First-principles data

- α-Si3N4 [P31c], interstitial Al: r2SCAN with HSE06 band edges (remark: a lower state may be missing; the guest may have taken a host atom's site) zero-phonon line for hole capture in charge state 0 3.38 eV, E_rel (h⁺ capture at q = 0) 0.82 eV, emission bandwidth at 300 K for hole capture by a center of charge 0 0.62 eV
- cubic AlAs, Ti_Al defect: DD-RSH-CAM (remark: this method missed its lab check on levels) zero-phonon line for hole capture in charge state -1 1.70 eV, E_rel (h⁺ capture at q = -1) 0.17 eV, ⟨ħω⟩ (h⁺ capture, initial q = -1) 40 meV, lower limit of the Huang-Rhys parameter for hole capture at q = -1 4.3, classical energy barrier for hole capture by multiphonon emission at charge -1 3.41 eV, emission maximum assuming radiative hole capture by a center of charge -1 1.53 eV
- ordered Hf0.5Zr0.5O2 [Cmmm], Sb_Hf defect: r2SCAN with HSE06 band edges (remark: this method missed its lab check on levels) zero-phonon line for hole capture in charge state -1 2.97 eV, E_rel (h⁺ capture at q = -1) 1.10 eV, ⟨ħω⟩ (h⁺ capture, initial q = -1) 68 meV, lower limit of the Huang-Rhys parameter for hole capture at q = -1 16.2, classical energy barrier for hole capture by multiphonon emission at charge -1 0.80 eV, emission bandwidth at 300 K for hole capture by a center of charge -1 0.69 eV
- hexagonal BN, Fe_B defect: DD-RSH-CAM (remark: this method missed its lab check on levels) zero-phonon line for hole capture in charge state -1 4.71 eV, E_rel (h⁺ capture at q = -1) 0.54 eV, ⟨ħω⟩ (h⁺ capture, initial q = -1) 123 meV, lower limit of the Huang-Rhys parameter for hole capture at q = -1 4.4, classical energy barrier for hole capture by multiphonon emission at charge -1 7.96 eV, emission maximum assuming radiative hole capture by a center of charge -1 4.16 eV
- 3C-SiC [F-43m], Zn on C's site: DD-RSH-CAM zero-phonon line for electron capture in charge state +2 1.29 eV, Franck–Condon relaxation energy on electron trapping by the +2 charge state 0.46 eV, mean energy of the phonons coupled to electron capture by a center of charge +2 70 meV, lower bound on the Huang–Rhys factor S for electron capture in charge state +2 6.5, classical barrier for nonradiative electron capture in the +2 charge state 0.38 eV, emission peak energy for radiative electron capture in charge state +2 0.83 eV
- diamond (C), K_C defect: r2SCAN with HSE06 band edges zero-phonon line for electron capture in charge state +1 3.03 eV, Franck–Condon relaxation energy on electron trapping by the +1 charge state 0.21 eV, mean energy of the phonons coupled to electron capture by a center of charge +1 73 meV, lower bound on the Huang–Rhys factor S for electron capture in charge state +1 2.9, classical barrier for nonradiative electron capture in the +1 charge state 9.32 eV, emission linewidth at 300 K for electron capture by the +1 charge state 0.31 eV
- tetragonal ZrO2, Ir_Zr defect: HSE06 zero-phonon line for hole capture in charge state -1 3.35 eV, E_rel (h⁺ capture at q = -1) 0.88 eV, ⟨ħω⟩ (h⁺ capture, initial q = -1) 77 meV, lower limit of the Huang-Rhys parameter for hole capture at q = -1 11.5, classical energy barrier for hole capture by multiphonon emission at charge -1 1.71 eV, emission maximum assuming radiative hole capture by a center of charge -1 2.46 eV
- ordered Sc0.125Al0.875N [Cm], C_N defect, an ordered alloy, on the 4b site with 3 Al + 1 Sc neighbours at a mean 1.91 Å: DD-RSH-CAM (remark: this method missed its lab check on levels) zero-phonon line for hole capture in charge state -1 3.02 eV, E_rel (h⁺ capture at q = -1) 0.80 eV, ⟨ħω⟩ (h⁺ capture, initial q = -1) 71 meV, lower limit of the Huang-Rhys parameter for hole capture at q = -1 11.3, classical energy barrier for hole capture by multiphonon emission at charge -1 1.53 eV, emission maximum assuming radiative hole capture by a center of charge -1 2.21 eV
- 2H-WSe2 [P63/mmc], In_W defect: r2SCAN+rVV10 with HSE06 band edges (remark: this method missed its lab check on levels) zero-phonon line for electron capture in charge state 0 0.87 eV, Franck–Condon relaxation energy on electron trapping by the 0 charge state 0.07 eV, emission linewidth at 300 K for electron capture by the 0 charge state 0.15 eV
- zinc-blende AlSb, Ni_Al defect: HSE06 (remark: may be too deep; this method missed its lab check on levels) zero-phonon line for hole capture in charge state -2 1.20 eV
- rutile MgF2, Si_i defect: HSE06 (remark: a lower state may be missing; this method missed its lab check on levels) zero-phonon line for hole capture in charge state +1 6.60 eV, E_rel (h⁺ capture at q = +1) 3.13 eV, ⟨ħω⟩ (h⁺ capture, initial q = +1) 41 meV, lower limit of the Huang-Rhys parameter for hole capture at q = +1 75.4, classical energy barrier for hole capture by multiphonon emission at charge +1 0.96 eV, emission maximum assuming radiative hole capture by a center of charge +1 3.47 eV
- zinc-blende BP [F-43m], Mg_B defect: r2SCAN with HSE06 band edges (remark: this method missed its lab check on levels) zero-phonon line for electron capture in charge state 0 1.19 eV, Franck–Condon relaxation energy on electron trapping by the 0 charge state 0.11 eV, mean energy of the phonons coupled to electron capture by a center of charge 0 83 meV, lower bound on the Huang–Rhys factor S for electron capture in charge state 0 1.4, classical barrier for nonradiative electron capture in the 0 charge state 2.51 eV, emission linewidth at 300 K for electron capture by the 0 charge state 0.24 eV